DFT results

transition-state theory on ωB97M-V//r2SCAN+rVV10 predicts that diethylzinc adsorbed on a full inhibitor layer of aniline (bound by aniline + OH* → C6H6N* + H2O; 4.2 per nm²), less one molecule per cell, on amorphous HfO2 surface bearing 6.7 OH groups per nm² (supercell area of 1.19 nm²) (remark: not checked against measurements; one patch of a glass that a learned potential made; with estimated vibrations) has a Arrhenius activation energy of molecular desorption (250 °C) of 0.78 eV, a log10 of the rate constant of molecular desorption in s⁻¹ (150 °C) of 7.7, a log10 of the rate constant of molecular desorption in s⁻¹ (250 °C) of 9.5 and a log10 of the rate constant of molecular desorption in s⁻¹ (350 °C) of 10.7. transition-state theory on rev-vdW-DF2//r2SCAN+rVV10 predicts that RuO4 adsorbed on a full inhibitor layer of methanesulfonic acid (bound by MeSO3H → CH3SO3* + ½ H2; 5.6 per nm²), less one molecule per cell, on pristine TiN(100) (supercell area of 1.78 nm²) (remark: not checked against measurements; with estimated vibrations) has a Arrhenius activation energy of molecular desorption (250 °C) of 3.57 eV, a log10 of the rate constant of molecular desorption in s⁻¹ (150 °C) of -25.8, a log10 of the rate constant of molecular desorption in s⁻¹ (250 °C) of -17.6 and a log10 of the rate constant of molecular desorption in s⁻¹ (350 °C) of -12.1. transition-state theory on rev-vdW-DF2//r2SCAN+rVV10 gives tetrakis(dimethylamido)hafnium adsorbed on a full inhibitor layer of (dimethylamino)trimethylsilane (bound by SiMe3(NMe2) → SiC3H9* + C2H6N*; 1.2 per nm²), less one molecule per cell, on O-precovered W(110) (θ = 0.5 ML, threefold hollows, 2×1 structure) (supercell area of 1.70 nm²) (remark: not checked against measurements; with estimated vibrations) a Arrhenius activation energy of molecular desorption (250 °C) of 2.20 eV, a log10 of the rate constant of molecular desorption in s⁻¹ (150 °C) of -2.1, a log10 of the rate constant of molecular desorption in s⁻¹ (250 °C) of 2.9 and a log10 of the rate constant of molecular desorption in s⁻¹ (350 °C) of 6.3. transition-state theory on rev-vdW-DF2//r2SCAN+rVV10 predicts that tricarbonyl(trimethylenemethane)ruthenium adsorbed on a full inhibitor layer of (dimethylamino)dimethyl(3,3,3-trifluoropropyl)silane (bound by SiMe2(C2H4CF3)(NMe2) → SiC7H15NF3* + ½ H2; 1.9 per nm²), less one molecule per cell, on bare Ru(0001) (1.57 nm² cell) (remark: not checked against measurements; with estimated vibrations) has a Arrhenius activation energy of molecular desorption (250 °C) of 0.99 eV, a log10 of the rate constant of molecular desorption in s⁻¹ (150 °C) of 6.4, a log10 of the rate constant of molecular desorption in s⁻¹ (250 °C) of 8.7 and a log10 of the rate constant of molecular desorption in s⁻¹ (350 °C) of 10.2.